Computed values

When the gas-phase dissociation MgCp2(OH2)⁻ (rearranged) → MgCp(OH2) + Cp⁻ is calculated with ωB97M-V//ωB97X-D3(BJ) (remark: not checked against measurements; more diffuse functions might bind the anion more), the dissociation energy at 0 K is 1.73 eV.

When the gas-phase insertion CuI + SiF2 → Cu(SiF2I) is calculated with transition-state theory with Eckart tunneling on CCSD(T)//ωB97X-D3(BJ) (remark: the same calculation in ωB97M-V missed its lab check on rates; in ωB97M-V at 300 °C it's limited by collisions, so only an upper bound; part of the path wasn't followed, so the barrier may be higher; overstated, as the saddle lies below the reactants; may be far slower at low pressure; its basis overbinds saddles with such heavy atoms, so the barrier is probably too low), the log10 of the rate constant in cm³ molecule⁻¹ s⁻¹ (100 °C, high-pressure limit) is -9.5, the log10 of the rate constant in cm³ molecule⁻¹ s⁻¹ (200 °C, high-pressure limit) is -9.4, the log10 of the rate constant in cm³ molecule⁻¹ s⁻¹ (300 °C, high-pressure limit) is -9.4 and the log10 of the rate constant in cm³ molecule⁻¹ s⁻¹ (400 °C, high-pressure limit) is -9.4.